Computed values

Hf2CN (Fd-3m, no. 227), element: N, temperature: 1600, vacancies: 2 / PET-MAD, by classical dynamics (remark: an upper limit) / log₁₀ of the nitrogen self-diffusion coefficient (or its upper limit) from molecular dynamics with a universal machine-learning potential at 1600 K with 2% of N sites vacant -7.92 cm²/s